First-principles data

compound, system, functional, remark, stable charge with the Fermi level at the VBM of monolayer MoS2 [e], stable charge with the Fermi level at the CBM of monolayer MoS2 [e]
twofold-coordinated O with a dangling bond (bonded to two Hf) near the a-HfO2/monolayer-MoS2 interface, 1.4 Å into the a-HfO2 from interface 2, TASK, one site in one model; shallow levels aren't counted, 0.00, -1
O interstitial near the amorphous SiO2/monolayer MoS2 interface, "7.8 Å from interface 2 on the a-SiO2 side, q = 0: 1 O + 1 Si neighbours, q = -2: 2 Si neighbours", r²SCAN+rVV10, one site in one model; shallow levels aren't counted, 0.00, -2